We ran r2SCAN on orthorhombic TiBBi in Cmcm, #63 and found that its average volume per atom is 18.1 Å³/atom.
When orthorhombic Be4ZrN4 in Cmcm, #63 is calculated with HSE06 with spin-orbit coupling where it matters, at 300 K, the HSE06 hole DOS mass is 2.83 m_0.
We ran r2SCAN on orthorhombic ZnBeTe2 in Pna2_1, #33 and found that its shear modulus μ is 32 GPa and its tensile modulus is 81 GPa.
When monoclinic YHfAu6(120) surface in P2_1/m, #11 is calculated with r2SCAN, the work function is 4.28 eV.